Computed values

According to LAK on r²SCAN geometries, an In atom (neighbours O at 2.13, 2.17, 2.19, 2.20 and 2.37 Å; H at 1.91 Å; nearest metal Zn at 2.75 Å; 1.91 Å from the defect) at interstitial H (charge -1; as H on metal; nearest metals In at 1.9 Å, In at 1.9 Å, In at 3.2 Å, In at 3.2 Å and In at 3.5 Å) in amorphous In-Zn oxide (In:Zn = 5:1) (remark: such values missed their lab check, which had only other elements; a learned potential made the glass; usually not the lowest form at this charge; includes a lasting rearrangement of the glass) has a ¹¹⁵In NQCC (C_Q) of 192 MHz and an EFG asymmetry parameter η of 0.69. At the LAK on r²SCAN geometries level, an In atom (bonded to 5 O at 2.06 to 2.47 Å) in amorphous In-Ga-Zn oxide (In:Ga:Zn = 4:1:1) (defect-free, quenched sample 6) (remark: such values missed their lab check, which had only other elements; a learned potential made the glass) shows a ¹¹⁵In NQCC (C_Q) of -185 MHz.